DFT results

When Nb4CoCu (space group P4/mcc, #124) is calculated with linear response in r2SCAN, the electron-phonon coupling strength is 0.92.

As measured, BaPtSi3 (I4mm) has an electron–phonon coupling constant of 0.5 (BaNiSn3 type, by McMillan's formula, assuming mu* = 0.13). We ran linear response in r2SCAN on BaPtSi3 (space group I4mm, #107) and found that its electron-phonon coupling strength is 0.54.

We ran linear response in PBEsol on PtPb2 (space group Pa-3) and found that its electron-phonon coupling strength is 0.99.

When LiPtBi (space group F-43m, #216) is calculated with linear response in PBEsol, the electron-phonon coupling strength is 0.62.

When Ti2NH (space group R-3m, #166) is calculated with linear response in PBEsol, the electron-phonon coupling strength is 0.30.

We ran linear response in PBEsol on beta-tin-type indium(III) antimonide (space group I-4m2, #119) and found that its electron-phonon coupling strength is 1.03.

We ran linear response in PBEsol on TaNb6Bi (space group Pm-3, #200) and found that its electron-phonon coupling strength is 0.36.

We ran linear response in r2SCAN on CaTi2N3 (space group Immm) and found that its electron-phonon coupling strength is 0.38.